Crystal, Symmetry, Case, Functional, Remark, Specific surface energy [J m-2]
Ga2PSb, C2/m, "(010) surface, 5.5 Å film", DFT-HSE06, doubtful: it includes the strain energy of another functional's geometry, 0.61
(110)-oriented NiCu3 surface, #123, thickness t = 8.8 Å, mBEEF, doubtful: it includes the strain energy of another functional's geometry, 1.68
(010)-oriented Cs2BaCd2Se4 surface, #12, thickness t = 8.9 Å, DFT-PBEsol, -, 0.45
(110)-oriented fluorite neptunium dioxide surface, -, thickness t = 3.8 Å, DFT-HSE06, doubtful: it includes the strain energy of another functional's geometry, 1.09
(11-20)-oriented ZrAuGa surface, #187, thickness t = 6.5 Å, DFT-PBEsol, -, 1.83
Sc4FeTe, C2/c, "(001) surface, 10.1 Å film", DFT-HSE06, doubtful: it includes the strain energy of another functional's geometry, 1.35
Ni3Cu, R-3m, "(11-20) surface, 7.4 Å film", DFT-r2SCAN, doubtful: it includes the strain energy of another functional's geometry, 2.31
(110)-oriented Sr2Mn2SnO8 surface, #12, thickness t = 10.4 Å, r2SCAN+rVV10, doubtful: it includes the strain energy of another functional's geometry, 1.05
KIrF6, R-3m, "(11-20) surface, 11.4 Å film", SevenNet-0 (machine-learned potential), -, 0.06
RhPt2Bi4, C2/m, "(001) surface, 6.1 Å film", PET-MAD-S 1.6 (machine-learned potential), -, 0.78
(010)-oriented Sc7Rh2Se2 surface, #44, thickness t = 14.0 Å, vdW-DF3-opt2, doubtful: it includes the strain energy of another functional's geometry, 1.91
(001)-oriented LiVSi2O6 clinopyroxene surface, #15, thickness t = 7.4 Å, DFT-PBEsol, -, 1.30
Y2PdGe, Amm2, "(010) surface, 5.8 Å film", DFT-r2SCAN, -, 1.49
CsRhSe2, P-3m1, "(11-20) surface, 5.8 Å film", rev-vdW-DF2, doubtful: it includes the strain energy of another functional's geometry, 0.61
(11-20)-oriented Ir2RhCo3 surface, #156, thickness t = 3.9 Å, DFT-HSE06, doubtful: it includes the strain energy of another functional's geometry, 2.41
(11-20)-oriented MgZn2O3 surface, #164, thickness t = 7.5 Å, DFT-r2SCAN, -, 1.99
bowieite (rhodium(III) sulfide), -, "(010) face, thickness t = 11.9 Å", DFT-HSE06, doubtful: it includes the strain energy of another functional's geometry, 1.28
BaN6, P21/m, "(010) surface, 4.3 Å film", PET-OMAD-S (machine-learned potential), -, 0.21
CaPdBi, Pnma, "(100) surface, 14.8 Å film", DFT-HSE06, doubtful: it includes the strain energy of another functional's geometry, 0.85
(110)-oriented CsCl-type uranium antimonide surface, -, thickness t = 13.0 Å, PBEsol+SOC, -, 0.95
(101)-oriented Zr5RuFe4 surface, #123, thickness t = 12.4 Å, DFT-HSE06, doubtful: it includes the strain energy of another functional's geometry, 1.79
(110)-oriented cadmium fluoride surface, #136, thickness t = 10.8 Å, BEEF-vdW, doubtful: it includes the strain energy of another functional's geometry, 0.47
(110)-oriented MoIr2Al surface, #123, thickness t = 4.0 Å, rev-vdW-DF2, doubtful: it includes the strain energy of another functional's geometry, 2.94
(010)-oriented CuInSTe surface, #9, thickness t = 4.1 Å, HSE03, doubtful: it includes the strain energy of another functional's geometry, 0.28